Simulation summary

According to r2SCAN+SOC, a neutral vacant tantalum site (Va_Ta) in HfZr₂TaN₄ (#156) (32-atom cell) has a DOS within ~0.4 eV of E_F of 0.299 states/eV per atom.

According to r²SCAN, a substitutional germanium impurity at the carbon site (Ge_C) (next to 3 Hf and 3 Ti) in Hf₅Ti₂C₃N₄ (#160) (16.7% Ge) has a cell parameter a of 3.190 angstrom, a c lattice constant of 56.48 angstrom, a mean dopant–neighbour distance over the 6 closest atoms of 2.823 angstrom and a relative change in volume per atom of 4.145 %.

According to r²SCAN, a substitutional antimony impurity at the chromium site (Sb_Cr) in L12 CrPt₃ (1 in 8) (remark: doubtful) has an energy of substitution of 0.66 eV.

According to optB86b-vdW, a neutral vacant nitrogen site (Va_N) (next to 1 Ge and 3 Zr) in Zr₃Ge₂SiN₈ (#44) (28-atom cell) (remark: doubtful: the moment doesn't fit the electron count, so bands are partly filled on this k-mesh) has a computed E_gap (HOMO-LUMO) of 0.000 eV.